Within TASK, an O vacancy with added N near the interface of amorphous SiO2 on amorphous InGaZnO4 (model 2) (1.8 Å into the amorphous SiO2 from interface 2) (remark: one site in one model; shallow levels aren't counted) is found to have a preferred charge state for a Fermi level at the valence band top of amorphous InGaZnO₄ of 2 e and a most stable charge state when E_F lies at the CBM of a-InGaZnO₄ of -1 e.
defect complex of an oxygen vacancy and an added hydrogen atom near the a-Al₂O₃/a-InGaZnO₄ heterointerface (1.6 Å into the amorphous InGaZnO4 from interface 2) was studied in TASK (remark: one site in one model; shallow levels aren't counted; the passivant doesn't stay bonded at the defect; includes a wider rearrangement of the stack; its depth differs with its charge), where its preferred charge state for a Fermi level at the valence band top of amorphous InGaZnO₄ equals 3 e and its most stable charge state when E_F lies at the CBM of a-InGaZnO₄ equals 1 e.